| Compound | Symmetry | Case | Functional | Remark | Result |
|---|---|---|---|---|---|
| a-InGaZnO4 with 6.9 surface OH sites per nm² | - | band of the skeletal bend at C bonded to three C and N (mixed with the rock of CH3 bonded to C; the 2nd highest in wavenumber of 3 such; one mode per cell) at the reacting site before the step O-H* + O-SiH2(NHtBu)* → (O)2SiH2* + tBuNH2 (earlier: SiH2(NHtBu)2 binds at O-H and loses NHtBu as tBuNH2), supercell cross-section 1.2 nm² | rev-vdW-DF2 | such values missed their lab check in r2SCAN+rVV10; one small patch, and a learned potential made the glass | harm. freq. 390 1/cm |
| hydroxylated m-HfO2(-111) surface (OH coverage: 2.3 nm⁻² terminal, 2.3 nm⁻² bridging) | - | band of the antisymmetric Hf-O stretch of O bonded to three Hf and Mo (one mode per cell) at the reacting site after the step O-MoO2Cl* + H2O → O-MoO2(OH)* + HCl (earlier: MoO2Cl2 binds at O-H and loses Cl as HCl), supercell cross-section 1.3 nm² | rev-vdW-DF2 | such values missed their lab check in r2SCAN+rVV10; the product may have lower forms; less sure, as it couples to atoms that were held | harm. freq. 568 1/cm |
| hexagonal La2O3 | P-3m1 | F on O's site next to Si on La's site, charge +2, at a 6-fold site of O, Cs symmetry, local vibrational mode: the highest of 4 | RPBE at r2SCAN's lattice | its lab check passed, but had no case like this | harmonic vibrational frequency (70-site supercell, single k-point) 834 1/cm |
| C-type O3Y2 | - | H_i-Ca_Y associate, charge 0, C1 symmetry, local vibrational mode: the 2nd highest of 3, a bend or wag of H across its bond to O | HSE06 at r2SCAN's lattice | - | harm. freq. 961 1/cm |
| hydroxylated (101) face of α-cristobalite SiO2 with 4.9 OH nm⁻² present as single silanols | - | band of the Ga-O stretch of O bonded to Ga and Hf (mixed with the bend of OH bonded to Hf; the lower in wavenumber of 2 such; 2 modes per cell) at the reacting site after the step Hf-O-H* + GaMe3 → Hf-O-GaMe2* + CH4 (earlier: HfCl4 binds at O-H and loses Cl as HCl, then H2O replaces the grafted group's Cl with OH, releasing HCl (three times)), supercell cross-section 1.6 nm² | rev-vdW-DF2 | such values missed their lab check in r2SCAN+rVV10; the product may have lower forms; less sure, as it couples to atoms that were held | harmonic vibrational frequency (intensity-weighted average) 487 1/cm |
| Ru(0001) with no preadsorbed species | - | band of the C-H stretch of CH2 bonded to three Ru (the higher in wavenumber of 2 such; one mode per cell) at the reacting site after the step Me* → CH2* + H* (earlier: Me is adsorbed alone), supercell cross-section 1.0 nm² | rev-vdW-DF2 | such values missed their lab check in r2SCAN+rVV10; the product may have lower forms | harm. freq. 2959 1/cm |
| zinc-blende CdTe | F-43m, #216 | point defect F_Te, charge -1, C2v symmetry, local vibrational mode: the 2nd highest of 2 | r2SCAN meta-GGA | may lie within the host's longitudinal optical band | harm. freq. 165 1/cm; harmonic vibrational frequency (64-site supercell, single k-point) 166 1/cm |
| wurtzite AlN | - | H_i-Hf_Al associate, charge 0, Cs symmetry, local vibrational mode: the highest of 3, mainly a stretch of Hf-H | PBEsol at r2SCAN's lattice | - | harm. freq. 1816 1/cm |
| hydroxylated α-Al2O3(0001), with 15.3 bridging OH per nm² | - | band of the skeletal bend at C bonded to O and Ru (mixed with the skeletal bend at Ru bonded to six C and O; the higher in wavenumber of 2 such; one mode per cell) at the reacting site after the step Ru(chd)(CO)3 → Ru(chd)(CO)2* + CO (chd = 1,3-cyclohexadiene), 1.4 nm² cell | DFT (PBEsol) | such values missed their lab check in r2SCAN+rVV10; the product may have lower forms; less sure, as it couples to atoms that were held | harm. freq. 553 1/cm |
| 2H-Se2W | - | V_Se-N_Se associate, 2H polytype, at the measured lattice, charge 0, C1 but nearly C3v symmetry, local vibrational mode: the 2nd highest of 3 | DFT (PBEsol) | - | harm. freq. 702 1/cm |
| H/Si(100)-(2×1) at 1 ML coverage (one H on each dimerized Si) | - | band of the rock of CH3 bonded to C (mixed with the skeletal bend at C bonded to two C and O; 8 modes per cell) at the reacting site after the step Si-H* + Ir(acac)3 → Si-Ir(acac)2* + Hacac, supercell cross-section 1.2 nm² | DFT (PBEsol) | the product may have lower forms | harmonic vibrational frequency (intensity-weighted average) 984 1/cm |
| Co(0001) with no preadsorbed species | - | band of the N-H stretch of NH bonded to C and two Co (one mode per cell) at the reacting site after the step aniline → NHPh* + H* (aniline dissociates at a bond to H), supercell cross-section 0.8 nm² | r2SCAN+rVV10 | such values missed their lab check in r2SCAN+rVV10; the product may have lower forms | harm. freq. 3358 1/cm; ν_anh (Morse estimate) 3184 1/cm; harmonic frequency of the deuterated isotopologue (D replacing H) 2454 1/cm |
| wurtzite GaN | P63mc | N on Ga's site, charge +3, Cs symmetry, local vibrational mode: the 2nd highest of 6 | PBEsol at r2SCAN's lattice | - | harm. freq. 923 1/cm |
| bare Al(111) | - | band of the skeletal bend at N bonded to two Al and two C (mixed with the symmetric Al-N stretch of N bonded to two Al and two C; one mode per cell) at the reacting site after the step SiMe3* → SiMe2* + Me* (earlier: SiMe3(NMe2) dissociates at its bond to NMe2), 1.1 nm² cell | DFT (PBEsol) | such values missed their lab check in r2SCAN+rVV10; the product may have lower forms | harm. freq. 475 1/cm |
| bare Rh(111) | - | band of the Al-C stretch of CH3 bonded to Al (mixed with the rock of CH3 bonded to Al; one mode per cell) at the reacting site after the step AlMe3 → AlMe2* + Me*, 1.0 nm² cell | r2SCAN+rVV10 | such values missed their lab check in r2SCAN+rVV10; the product may have lower forms | harm. freq. 677 1/cm; harmonic frequency of the deuterated isotopologue (D replacing H) 623 1/cm |
| β-Si3N4(0001) with 6.0 NH2 and 6.0 NH per nm² | - | loss peak (mostly the N-H stretch of hydrogen-bonded NH2 bonded to Hf and Si) in the infrared difference spectrum (after less before, reacting groups only, field normal to the surface, 20 cm-1 line width) of the step N-HfCl3* + NH3 → N-HfCl2(NH2)* + HCl (earlier: HfCl4 binds at N-H and loses Cl as HCl), 1.5 nm² cell | r2SCAN+rVV10 | such values missed their lab check in r2SCAN+rVV10; the product may have lower forms | harm. freq. 3320 1/cm |
| α-quartz GeO2 | P3121, #152 | H_i-V_O associate, charge -1, C2 symmetry, local vibrational mode: the 3rd highest of 4, mostly of atoms other than the defect's H, in a phonon gap | PBEsol at r2SCAN's lattice | its lab check passed, but had no case like this; the structure may be metastable in r2SCAN | harm. freq. 395 1/cm |
| 2H-MoS2 | P63/mmc | N on S's site next to Re on Mo's site, 2H polytype, at the measured lattice, charge 0, Cs symmetry, local vibrational mode: the 2nd highest of 4 | DFT (PBEsol) | - | harm. freq. 556 1/cm |
| bixbyite In2O3 | Ia-3 | N on O's site next to Zn on In's site, charge +4, C1 symmetry, local vibrational mode: the 2nd highest of 4 found about its light atoms, mainly a stretch of O-N | PBEsol at r2SCAN's lattice | its lab check passed, but had no case like this; the defect has a further local mode, which wasn't calculated | harm. freq. 1294 1/cm |
| wurtzite OZn | P63mc, #186 | Li_i-Ag_Zn associate, charge 0, Cs symmetry, local vibrational mode: the 2nd highest of 6 | PBEsol at r2SCAN's lattice | its lab check passed, but had no case like this; may lie within the host's longitudinal optical band | harm. freq. 597 1/cm |
| zinc-blende SZn | F-43m, #216 | H_i-H_i associate, charge 0, D2d symmetry, local vibrational mode: the highest of 4, mainly a stretch of H-H | HSE06 at r2SCAN's lattice | - | harmonic vibrational frequency (64-site supercell, single k-point) 4287 1/cm |
| Ir(111) with no preadsorbed species | - | band of the bend of CH bonded to two C and Pt (mixed with the bend of CH bonded to two C and Ir; the 3rd highest in wavenumber of 4 such; 2 modes per cell) at the reacting site after the step Pt(MeCp)Me3 → Pt(MeCp)Me2* + Me*, supercell cross-section 1.0 nm² | rev-vdW-DF2 | such values missed their lab check in r2SCAN+rVV10; other bonds also changed, which the equation doesn't show; the product may have lower forms | harmonic vibrational frequency (intensity-weighted average) 894 1/cm |
| monoclinic O2Zr | - | N_O-Ga_Zr associate, charge +4, at a 3-fold site of O, C1 symmetry, local vibrational mode: the 3rd highest of 3 | HSE06 at r2SCAN's lattice | its lab check passed, but had no case like this; the structure may be metastable in r2SCAN; may lie within the host's longitudinal optical band | harm. freq. 864 1/cm |
| Mo(110) with no preadsorbed species | - | band of the scissor of CH2 bonded to C and three Mo (one mode per cell) at the reacting site after the step Et* → CH2=CH2* + H* (earlier: Et is adsorbed alone), supercell cross-section 1.1 nm² | r2SCAN+rVV10 | such values missed their lab check in r2SCAN+rVV10; the product may have lower forms | harm. freq. 1430 1/cm |
| TeZn | F-43m, #216 | H_i-H_i associate, charge 0, nearly D2d symmetry, local vibrational mode: the 2nd highest of 4, mainly a rattling of the whole H2 molecule, 2-fold degenerate | r2SCAN meta-GGA | - | harm. freq. 570 1/cm; harmonic vibrational frequency (64-site supercell, single k-point) 575 1/cm; wavenumber ν̃ in the harmonic approximation for ²H on both H sites of the defect 405 1/cm |